{"formula": "clean Ge(100)-p(2×2) with buckled dimers", "case": "surface Ge atom (bonded to 3 Ge, and to Al of the adsorbate; 0.3 Å below the adsorbate-free surface's top heavy atom; one of 2 alike) beside the adsorbed product of the step AlCl3 → AlCl2* + Cl*, coverage 0.78 × 10¹⁴ cm⁻²", "xc": "r²SCAN ΔSCF on r²SCAN+rVV10 geometries", "remark": "its lab check passed, but had no case like this; a 3p hole stands in for the 3d one; the product may have lower forms", "Ge 3d5/2 core-level binding energy (CLBE, from the surface's pre-adsorption vacuum level, aligned to one measured peak) [eV]": 33.30, "ΔBE(Ge 3d5/2) vs. the substrate peak [eV]": -0.50, "initial-state contribution to the Ge 3d5/2 core-level shift relative to the substrate peak [eV]": -0.50, "screening component of the substrate-referenced germanium 3d5/2 binding-energy shift [eV]": 0.00}